Computed values

| Formula | Case | Method | Remark | Initial-state part of the C 1s shift (relative to C bonded to 3 H and N in gaseous HfCp(NMe2)3, after adding the adsorbate-free surface's work function) [eV] |
|---|---|---|---|---|
| Mo(110)-(2×1)-O (θ = 1/2, 3-fold hollow sites) | C atom (bonded to 3 H and N; C-N 1.45 Å) of intact adsorbed HfCp(NMe2)3, areal coverage of 0.89 per square nanometer | r2SCAN ΔSCF on r2SCAN+rVV10 geometries | not checked against measurements; at best metastable, as a reacted form is lower | 0.95 |